At the r²SCAN+rVV10 level, AuPS2 (Pm) (at 600 K) shows a frequency below which phonons contribute 50% of κL of 93 1/cm and a frequency below which phonons contribute 90% of κL of 221 1/cm.

At the DFT-r2SCAN level, Y6MnSn2S14 (P3, No. 143) (T = 600 K) shows a frequency below which phonons contribute 50% of κL of 38 1/cm and a frequency below which phonons contribute 90% of κL of 110 1/cm.

At the DFT-r2SCAN level, Sr7Ru4O19 (C2/m, No. 12) (T = 300 K) shows a frequency below which phonons contribute 50% of κL of 55 1/cm and a frequency below which phonons contribute 90% of κL of 219 1/cm.

According to r²SCAN+rVV10, Mn2CrSe6 (C2/m) (at 300 K) has a frequency below which phonons contribute 50% of κL of 55 1/cm and a frequency below which phonons contribute 90% of κL of 101 1/cm.

According to r²SCAN+U, CrVMoO7 (P-1, No. 2) (T = 300 K) has a frequency below which phonons contribute 50% of κL of 62 1/cm and a frequency below which phonons contribute 90% of κL of 298 1/cm.

At the DFT-r2SCAN level, Sr3Al2N4 (Pnna, No. 52) (T = 600 K) shows a frequency below which phonons contribute 50% of κL of 82 1/cm and a frequency below which phonons contribute 90% of κL of 462 1/cm.

According to r²SCAN+rVV10, PdS2 (C2/m, No. 12) (T = 300 K) has a frequency below which phonons contribute 50% of κL of 74 1/cm and a frequency below which phonons contribute 90% of κL of 145 1/cm.

At the r²SCAN+rVV10 level, YSbS3 (P2_1/m, No. 11) (T = 600 K) shows a frequency below which phonons contribute 50% of κL of 47 1/cm and a frequency below which phonons contribute 90% of κL of 144 1/cm.

According to DFT-r2SCAN, Sc4In2O9 (P-3c1) (at 300 K) has a frequency below which phonons contribute 50% of κL of 72 1/cm and a frequency below which phonons contribute 90% of κL of 149 1/cm.

At the r²SCAN+rVV10 level, ZnMnIn4S8 (Cm, No. 8) (T = 600 K) shows a frequency below which phonons contribute 50% of κL of 44 1/cm and a frequency below which phonons contribute 90% of κL of 91 1/cm.

According to r²SCAN+rVV10, NpOCl4 (I4/m, No. 87) (T = 300 K) has a frequency below which phonons contribute 50% of κL of 49 1/cm and a frequency below which phonons contribute 90% of κL of 346 1/cm.

According to DFT-r2SCAN, CaAl2S4 (Fddd) (at 300 K) has a frequency below which phonons contribute 50% of κL of 53 1/cm and a frequency below which phonons contribute 90% of κL of 202 1/cm.

According to DFT-r2SCAN, Dy3NiGaS7 (P63) (at 300 K) has a frequency below which phonons contribute 50% of κL of 35 1/cm and a frequency below which phonons contribute 90% of κL of 85 1/cm.

According to DFT-r2SCAN, luberoite (Pt5Se4) (T = 600 K) has a frequency below which phonons contribute 50% of κL of 48 1/cm and a frequency below which phonons contribute 90% of κL of 99 1/cm.

At the r²SCAN+rVV10 level, KBiGeS4 (P21/c) (at 300 K) shows a frequency below which phonons contribute 50% of κL of 25 1/cm and a frequency below which phonons contribute 90% of κL of 127 1/cm.

According to DFT-r2SCAN, Cd2OSe (Pnma) (at 300 K) has a frequency below which phonons contribute 50% of κL of 42 1/cm and a frequency below which phonons contribute 90% of κL of 162 1/cm.

According to DFT-r2SCAN, ZnInGaO4 (R3m, No. 160) (T = 300 K) has a frequency below which phonons contribute 50% of κL of 63 1/cm and a frequency below which phonons contribute 90% of κL of 171 1/cm.

According to r²SCAN+U, MgCoCr4O8 (I-4m2, No. 119) (T = 600 K) has a frequency below which phonons contribute 50% of κL of 85 1/cm and a frequency below which phonons contribute 90% of κL of 176 1/cm.

At the DFT-r2SCAN level, SnP2O7 (P2_1/c, No. 14) (T = 600 K) shows a frequency below which phonons contribute 50% of κL of 77 1/cm and a frequency below which phonons contribute 90% of κL of 478 1/cm.

At the DFT-r2SCAN level, Li4Ga3Si3O12Br sodalite (T = 600 K) shows a frequency below which phonons contribute 50% of κL of 40 1/cm and a frequency below which phonons contribute 90% of κL of 104 1/cm.

According to r²SCAN+rVV10, RbDyZnTe3 (Cmcm, No. 63) (T = 300 K) has a frequency below which phonons contribute 50% of κL of 33 1/cm and a frequency below which phonons contribute 90% of κL of 81 1/cm.

According to DFT-r2SCAN, TiRu3O8 (Immm) (at 600 K) has a frequency below which phonons contribute 50% of κL of 89 1/cm and a frequency below which phonons contribute 90% of κL of 228 1/cm.

According to r²SCAN+U, VO2 (Pbca, No. 61) (T = 600 K) (remark: These force constants put the top of the spectrum at 813 cm⁻¹, where frozen waves give 856, so the fit is doubtful) has a frequency below which phonons contribute 50% of κL of 103 1/cm and a frequency below which phonons contribute 90% of κL of 275 1/cm.

At the r²SCAN+rVV10 level, BaSeS2 (P-42_1m, No. 113) (T = 600 K) shows a frequency below which phonons contribute 50% of κL of 41 1/cm and a frequency below which phonons contribute 90% of κL of 85 1/cm.